DFT results

According to rVV10, Al2NP (P-6m2) has a bulk modulus of 61 GPa.

According to PET-OMAD-S (machine-learned potential), YMg intermetallic (Pm-3m) (on the lattice of YZn) has a bulk modulus of 79 GPa.